Computed values

Q: What does DFT (LDA) give for w-AlN:Gd with Gd at 33.3% of cation sites ((0001) film, in-plane biaxial strain -2%, a single quasi-random Al$_{32}$Gd$_{16}$N$_{48}$ configuration) (remark: the same calculation in r2SCAN+rVV10 missed its lab check)?
A: The ion-clamped dielectric constant perpendicular to c is 5.95 and the ion-clamped dielectric constant parallel to c is 5.97.

Task: estimate the transition-state theory on HSE06-D3(BJ)//r2SCAN+rVV10 result for MoCl5 adsorbed on a full inhibitor layer of (dimethylamino)dimethyl(octyl)silane (bound by SiMe2(nOct)(NMe2) + H* → SiC10H23* + C2H7N; 2.7 per nm²), less one molecule per cell, on amorphous Al$_2$O$_3$ surface with an OH density of 7.2 nm⁻² (surface cell area 1.11 nm², p = 10 Pa) (remark: not checked against measurements; energies may be too low, as the slab itself rearranged; it binds more strongly between the inhibitors; one patch of a glass that a learned potential made; rates may be too high at low temperature; the slab has a lower form; with estimated vibrations).
Answer: log10 of the equilibrium site occupancy (fraction of sites) by the intact molecule at 400 °C, neglecting reactions -6.1

Task: estimate the r2SCAN+rVV10//rev-vdW-DF2 result for SiClCH3(ads) → SiCH3(ads) + Cl(ads) on Si-terminated CoSi2(111) (remark: the same calculation in rev-vdW-DF2 missed its lab check).
Answer: activation barrier relative to the adsorbed reactant 0.69 eV

Task: estimate the DFT-PBEsol result for the Σ7 (41-50) twin boundary in WC-type TaN (remark: not checked against measurements; a lower structure may exist).
Answer: work of separation per unit area 4.10 J m-2

Task: estimate the r2SCAN-D4//ωB97X-D3(BJ) result for the gas-phase ion-pair formation e⁻ + SiH3(OiPr) → SiH2(OiPr)⁺ + H⁻ + e⁻ (remark: not checked against measurements).
Answer: thermodynamic threshold energy at 0 K 9.95 eV

Task: estimate the RPBE ΔSCF on r2SCAN+rVV10 geometries result for an N atom (in C3H3N2; bonded to H and 2 C) of reacted imidazole (split into C3H3N2 (on Mo) and H (on Mo)) on Mo(110)-(2×1)-O (θ = 1/2, 3-fold hollow sites) (at a coverage of 0.89/nm²) (remark: its lab check passed, but had no case like this; other products may be lower).
Answer: nitrogen 1s electron binding energy below the Fermi level after calibration against a single experimental peak 400.14 eV

Task: estimate the scalar-relativistic ωB97M-V result for an isolated neutral K–Pt atom pair (lowest-energy state found, zero impact parameter, as a function of c.m. collision energy) (remark: not checked against measurements).
Answer: r$_{min}$ at 300 eV 0.851 Å, r$_{min}$ at 1000 eV 0.622 Å and r$_{min}$ at 3000 eV 0.439 Å

Task: estimate the scalar-relativistic r2SCAN result for an isolated neutral Cd–Re atom pair (lowest electronic state found, positive when Re carries the partial positive charge).
Answer: electric dipole moment μ(r = 2.6 Å) -1.05 D and electric dipole moment μ(r = 2.8 Å) -0.96 D

Q: What does a mean-field microkinetic model on RPBE//rev-vdW-DF2 (worse than guessing on published processes) give for thermally driven atomic layer deposition of RhSi on RhSi(011) (MnP prototype, b < a < c, Si termination) with the [RhCl(CO)$_2$]2 half-cycle followed by the SiH$_2$I$_2$ half-cycle (doses: 10 Pa for 2 s then 100 Pa for 10 s, with 5 s purges) (remark: this model missed its lab check; growth from the precursor alone may be false; the model has no sink for the precursor's carbon, so any that stays limits growth; saturation is unsure, as dense layers rebuild the surface; self-limited growth, off the film's composition)?
A: The net GPC (Rh, 300 °C) is 0.28 atoms/nm² and the net GPC (Si, 300 °C) is 0.15 atoms/nm².

Q: What does LAK on r2SCAN geometries give for an In atom (neighbours O at 2.06, 2.26, 2.30, 2.37 and 2.40 Å; H at 1.73 Å; nearest metal Ga at 2.94 Å; 1.73 Å from the defect) at an O vacancy holding one H (charge +1; as H on metal; the missing O was bonded to 4 In; nearest metals In at 2.1 Å, In at 2.2 Å, In at 2.3 Å, In at 3.0 Å and Ga at 3.3 Å) in amorphous In-Ga-O with In:Ga = 3:1 (remark: such values missed their lab check, which had only other elements; a learned potential made the glass)?
A: The ¹¹⁵In NQCC (C_Q) is -508 MHz and the quadrupolar asymmetry parameter η$_Q$ is 0.30.

Task: estimate the DFT-r2SCAN result for Al,Ga-codoped polar orthorhombic (Pca2_1) Hf$_{0.5}$Zr$_{0.5}$O$_2$ with Al on 3.12% and Ga on 3.12% of the cation sites and compensating vacancies on 1.56% of the O sites (σ = 0, Hf$_{15}$Zr$_{15}$AlGaO$_{63}$ SQS (one configuration), homogeneous P reversal through P4_2/nmc) (remark: not checked against measurements; the tetragonal structure is distorted).
Answer: ferroelectric switching barrier 45.4 meV per formula unit, E$_{reversed}$ − E$_{initial}$ (dopants fixed in place) 35.0 meV per formula unit and c-axis spontaneous polarization, half the polarization change on switching 42.0 μC/cm2

Q: What does DFT-PBEsol give for a single Ir adatom on Ir(111) with Co in a quarter of its top layer (remark: the added element's arrangement is assumed)?
A: The d$_{min}$(adatom–Ir) at the saddle point of the lowest-energy hopping path is 2.37 Å, the elevation above the unadsorbed surface's outermost atom at the activated state of the easiest hop is 1.85 Å, the Bader charge at the saddle point of the lowest-barrier hop is -0.13 e and the unsigned Hirshfeld spin moment of the adatom in the transition state for the easiest hop is 0.43 μ_B.

Task: estimate the B2GP-PLYP-D3(BJ)//ωB97X-D3(BJ) result for the appearance of F⁺ from gaseous XeF$_2$ under electron impact (co-products: XeF + 2 e⁻) (remark: not checked against measurements).
Answer: thermodynamic threshold energy at 0 K 19.71 eV

Q: What does HSE06 on r2SCAN geometries give for a Ga atom (neighbours O at 1.85, 1.87, 1.93 and 1.96 Å; nearest metal Ga at 2.85 Å; 2.28 Å from the defect) at an O vacancy holding one H (charge 0; as H on metal; the missing O was bonded to 3 Ga; nearest metals Ga at 1.7 Å, Ga at 2.2 Å, Ga at 2.3 Å, Zn at 3.2 Å and Ga at 3.5 Å) in amorphous Ga-Zn-O with Ga:Zn = 5:1 (remark: not checked against measurements; a learned potential made the glass; this method's Ga and In couplings were 30 to 70% too small in two measured radicals; the isotropic part lacks core polarization; this form is never the stable one in HSE06)?
A: The a$_{iso}$ for ⁶⁹Ga is 277 MHz, the ⁶⁹Ga principal HFCC (smallest in magnitude) is 254 MHz, the ⁶⁹Ga hyperfine tensor eigenvalue of second-largest magnitude is 255 MHz and the principal ⁶⁹Ga HFCC (largest in magnitude) is 320 MHz.

Q: What does rev-vdW-DF2//r2SCAN+rVV10 give for the reaction HfCp(NMe2)3 → C11H22HfN3* + H* (by C-H scission; HfCp(NMe2)3 = (cyclopentadienyl)tris(dimethylamido)hafnium) at a full inhibitor layer of aniline (bound by aniline → C6H6N* + ½ H2; 2.0 per nm²), less one molecule per cell, on pristine W(110) (1.48 nm² supercell) (remark: not checked against measurements; an unconfirmed saddle)?
A: The transition-state energy referenced to the reactants at infinite separation is -1.22 eV, the reaction barrier from the adsorbed state is 0.71 eV and the inhibitor-induced shift in transition-state energy (inhibited minus uninhibited surface, each at its best site) is 1.45 eV.

Task: estimate the LDA on r2SCAN+rVV10 geometries result for a free-standing (101) film of 5 cation layers cut from tetragonal (P42/nmc) ZrO2 (indexed on a 3.6 × 3.6 × 5.2 Å cell, with 6 H2O taken up on each face per 45 Å² cell) (remark: not checked against measurements; some molecules are loosely bound and turn easily; sensitive to the arrangement of H).
Answer: magnitude of the vacuum-level offset between the two faces 0.01 eV

Task: estimate the ωB97M-V//PBE0-D3(BJ) result for the gas-phase reaction In(Me-amd)3 + H2O → In(OH)(Me-amd)2 + HMe-amd (Me-amd: N,N'-dimethylacetamidinato) (remark: not checked against measurements).
Answer: reaction enthalpy ΔH$_r$ at T = 298 K 33.8 kJ mol⁻¹, ΔG (298 K, 1 bar) 22 kJ mol⁻¹, ΔG (500 K, 1 bar) 12 kJ mol⁻¹ and ΔG (700 K, 1 bar) 1 kJ mol⁻¹

Q: What does r2SCAN+rVV10 with HSE06 band edges give for an interstitial Pt atom in cubic InAs in F$\bar{4}$3m, #216 (remark: a lower state may be missing; a further charge may be stable; this method missed its lab check)?
A: The most positive stable charge state is 1 e and the lowest stable charge state is 0.00 e.

Task: estimate the ωB97M-V//ωB97X-D3(BJ) result for gaseous Ti(NEtMe)4 (name: tetrakis(ethylmethylamido)titanium) (remark: not checked against measurements).
Answer: vertical IP 7.33 eV, adiabatic IP 6.68 eV, EA_ad 0.60 eV and vertical detachment energy of the anion 1.13 eV

Q: What does harmonic transition-state theory on rev-vdW-DF2 give for the reaction Cu(acac)2* → Cu(CH3C(O)CHC(CH2)O)(acac)* + H* on Al-terminated θ-CuAl2(001) precovered with 1.6 acac per nm² (1.83 nm² cell, acac: acetylacetonate) (remark: this method missed its lab check on clean surfaces' barriers; the surface itself rearranges; the layer rearranges into a higher form than its reference, and a lower one may exist; may be too fast, as any rise to the separated fragments isn't counted)?
A: The log10 of the reactive sticking coefficient at 300 °C, neglecting site blocking by the layer is 0.0.

Task: estimate the ωB97X-D3(BJ) result for the addition reaction MoO$_2$Cl$_2$ + H$_2$ → MoH(O)(OH)Cl$_2$ in the gas phase.
Answer: product H-H distance (bond broken in the reaction) 4.01 Å, MBO of the cleaved H–H bond in the product 0.00, length of the newly formed Mo–H bond in the product 1.66 Å, Mayer bond order of the product's new molybdenum–hydrogen bond 0.91, length of the newly formed H–O bond in the product 0.97 Å and Mayer bond order of the product's new hydrogen–oxygen bond 0.94

Task: estimate the DFT-HSE06 result for monoclinic (P21/c) HfO2 with Ba on 6.25% of the cation sites and Mo on 6.25% of the cation sites (stress-free, one quasi-random Hf28Ba2Mo2O64 cell) (remark: not checked against measurements).
Answer: shortest edge length of the pseudo-cubic unit cell 5.150 Å, length of the middle pseudocubic axis 5.196 Å and length of the longest pseudocubic cell edge 5.442 Å

Task: estimate the DFT (LDA) result for polar orthorhombic (Pca21) ZrO2 with Sr on 3.12% of the cation sites and compensating vacancies on 1.56% of the O sites ((001) film at -1% biaxial strain, one quasi-random Zr31SrO63 cell) (remark: not checked against measurements).
Answer: a lattice parameter 5.170 Å, unit-cell parameter b 4.971 Å and c 5.090 Å

Q: What does HSE06 ΔSCF give for an O atom (bonded to 3 Al at 1.78 to 2.01 Å and 1 Hf at 2.66 Å; 2.4 Å from the defect's centre; 1.5 Å into the amorphous Al2O3 from the interface) at an O vacancy (charge 0; 0.3 Å into the amorphous Al2O3 from the interface) in a stack of a-HfO$_2$ on a-Al$_2$O$_3$ (remark: atoms' shifts narrowly missed their lab check; one small model of the interface)?
A: The O 1s binding energy shift with respect to the same atom without the defect is 0.08 eV.